According to an independent-particle absorption spectrum (r²SCAN, shifted to HSE06's gap), Pb4La2O7 (P-1) has a theoretical absorption onset relative to the band gap of 0.26 eV, a double refraction for 589 nm light of 0.058 and a refractive index at a wavelength of 589 nm of 2.29.
According to r²SCAN, Na4C4As (R-3m, #166) has a calculated density of 2.08 g cm⁻³, an E_hull (compound itself excluded from the hull) of 59 meV/atom, an atomisation energy per atom of 4.37 eV per atom and a DOS(EF) of 0.23 per eV per atom.
At the r²SCAN+rVV10 level, W2Hf2BaK3O12 (P-4m2, #115) shows a bulk elastic modulus of 195 GPa.
According to r²SCAN, Cu2CaSrLi2Si2S8 (P1, #1) has a largest shear piezoelectric strain constant of 59.3 pC/N, a highest piezoelectric coupling k² for thickness-shear vibration of 18.8 % and a figure of merit for sensing in a substrate-clamped film of 8.9 GV/m.
At the r²SCAN level, AlSiCN(1 1 0) surface (Pmn2_1, #31) shows a surface energy of 2.5 J/m2.
According to r²SCAN+rVV10, CdAlSbTe (Pmn21) has a V/N of 32 Å³ per atom.
According to r²SCAN, nickel hydride (Ni3H4) (Pm-3m, #221) has a formation energy of 0.0 eV per atom.
According to HSE, BiSrKTeO6 (P-1, #2) has a theoretical band gap Eg of 2.4 eV.
At the r²SCAN level, bismuth tantalum niobium oxide (Bi4Ta6Nb12O13) (P4mm, #99) shows a maximum atomic magnetic moment μ_max of 0.33 μ_B, a magnetization of 0.01 T, an abs((N_↑ − N_↓)/(N_↑ + N_↓)) at EF of 0.00 % and an energy change from FM to the most stable non-FM ordering of -5 meV per magnetic atom.
According to r²SCAN+rVV10, InGeP (Pmn2_1, #31) has a calculated density of 4.93 g cm⁻³, an E_hull (compound itself excluded from the hull) of 29 meV/atom and an atomisation energy per atom of 3.62 eV per atom.
According to r²SCAN, Sc2Ba4NaB8O18ICl2 (P4_2nm, #102) has a V/N of 15 Å³ per atom.
According to r²SCAN, Ca2YC6 (I4/mmm) has a minimum plasma frequency over polarization directions of 2.25 eV, an intermediate-to-maximum principal plasma frequency ratio of 1, a solar absorptance of a flat surface of 52 %, a T_vis (daylight, 10 nm thick film) of 91 %, a localised surface plasmon Q factor (−ε1/ε2) for 633 nm light of 0.49 and a reflectance R at λ = 633 nm of 24 %.
At the HSE level, half-Heusler IrNbGe (F-43m, #216) shows a theoretical band gap Eg of 1.3 eV.
According to Boltzmann equation in r²SCAN, gallium aluminum oxide (Ga3Al5O12) (R3, #146) (temperature: 300) has a directionally averaged lattice contribution to the thermal conductivity at 300 K (DFT, r2SCAN) of 13.7 W/m-K, a lowest principal lattice thermal conductivity at 300 K from the phonon Boltzmann equation with r2SCAN force constants of 12.68 W/m-K, a κph anisotropy ratio (max/min, 300 K, r2SCAN-BTE) of 1.23, an average frequency-normalised phonon linewidth at 300 K (Boltzmann transport, r2SCAN) of 1.16 % and a Wigner coherence term as a fraction of the total lattice thermal conductivity at 300 K (r2SCAN, Boltzmann transport) of 5.39 %.
According to r²SCAN+DMFT at 600 K with a fixed double counting, fct PtCo (double counting: fixed, bands: r2scan, kelvin: 600) has a relative resistivity variation (assumed scattering rate 1/τ → 0.1/τ) of 28 % and a κel (DMFT, PM phase, T = 600 K) of 42.1 W/m-K.
At the r²SCAN+rVV10, for the best-conducting or the mean polarisation level, rock-salt InSe (Fm-3m) shows a photon energy for an interband contribution of 1 to the imaginary permittivity (light polarized along the best-conducting direction or polarization-averaged) of 2.38 eV and an energy of the lowest-lying plasmon mode for the most conducting or the mean polarization of 1.94 eV.
At the r²SCAN with the gap of HSE06, with independent particles level, AgNa2PS4 (Pmn2_1, #31) (gap: HSE06, wavelength: 193, period: 100, width: 30, height: 150) shows a n_film(193 nm) of 2.21 and an extinction coefficient k of the film at 193 nm of 1.22.
According to r²SCAN, rhombohedral NaN3 has a fraction of the positive contribution to thermal expansion canceled by modes with negative Grüneisen parameters at 300 K (r2SCAN) of 1 %.
According to r²SCAN, Fe2Co3 (I4/mmm) has a shear modulus of 121 GPa and a tensile modulus of 303 GPa.
At the r²SCAN level, vanadium tungsten silicide (V5W5Si6) (Cm, #8) shows a calculated density of 10.18 g cm⁻³, an E_hull (compound itself excluded from the hull) of 41 meV/atom, an atomisation energy per atom of 6.11 eV per atom and a DOS(EF) of 0.63 per eV per atom.
At the GGA-PBEsol level, WV2Bi2Cs2O12(1 1 0) surface (C2/c, #15) shows a surface energy of 0.3 J/m2.
According to AMSET without the carriers' screening of phonons (r²SCAN's bands fitted to HSE06's, with spin-orbit coupling), thallium copper hafnium sulfide (TlCuHfS3) (Cmcm, #63) (temperature: 900, bands: hse06, carriers: holes, doping: 19) has a μh (AMSET, 900 K) of 3 cm²/(V s), an AMSET hole mobility along the second-best axis at 900 K of 3 cm²/(V s), a relative contribution of polar optical phonons to hole scattering in the pure crystal at 900 K of 98 %, a 1/τ_POP (holes, pure crystal, 900 K) of 577.8 per ps, a hole drift mobility μ computed using AMSET at a carrier density of 10¹⁹ cm⁻³ and 900 K of 3 cm²/(V s) and an AMSET electrical conductivity at 900 K for a hole concentration of 10¹⁹ cm⁻³ of 5 S/cm.
At the r²SCAN level, titanium niobium nitride (Ti3NbN4) (P6_3/mmc, #194) shows a V/N of 10 Å³ per atom.
According to linear response in PBEsol, Ti6NbCN6 (R3m) has a λep of 0.72.
According to r²SCAN+rVV10, Zn3Mg2O8H8Br4Cl2 (P-1, #2) has a V/N of 14 Å³ per atom.
At the r²SCAN+rVV10 level, BPH4 (Pmmn, #59) shows a formation energy of -0.2 eV per atom.
At the perturbation theory (r²SCAN) level, Pt3SeS2 (P4_2/mmc, #131) (temperature: 900, bands: hse06, carriers: holes, doping: 19) shows an ε∞ (AMSET input) of 13.3.
At the r²SCAN+rVV10 level, Al2ZnGeSb4 (I-42m, #121) shows a calculated density of 4.92 g cm⁻³, an E_hull (compound itself excluded from the hull) of 17 meV/atom and an atomisation energy per atom of 3.17 eV per atom.
At the G0W0 from r²SCAN, before the exciton level, B4P4H16F4 (Cm, #8) shows a theoretical QP gap Eg (G₀W₀, no e–h interaction) of 8.59 eV.
At the r²SCAN+rVV10 level, silver thallium selenide (Ag7TlSe) (I4/mmm, #139) shows a calculated density of 9.86 g cm⁻³, an E_hull (compound itself excluded from the hull) of 16 meV/atom, an atomisation energy per atom of 3.11 eV per atom and a DOS(EF) of 0.19 per eV per atom.
At the AMSET without the carriers' screening of phonons (r²SCAN's bands fitted to HSE06's, with spin-orbit coupling) level, half-Heusler TiNiSn (F-43m) shows a ratio of POP to total scattering rate for electrons in the pristine crystal at T = 600 K of 95 %, a best-to-worst-axis S²σ ratio at 600 K from AMSET, at the electron concentration that maximizes the best-axis S²σ of 1.0, an n-type PF_max at 600 K (AMSET, best axis) of 75.1 μW/(cm K²), an electron conductivity σn at 600 K (10¹⁹ electrons/cm³, AMSET) of 111 S/cm and an electron mobility at n = 10¹⁹ cm⁻³ and 600 K (AMSET) of 69 cm²/(V s).
According to r²SCAN, sodium tin sulfide (Na2Sn2S3) (I2_13, #199) has a bulk elastic modulus of 18 GPa.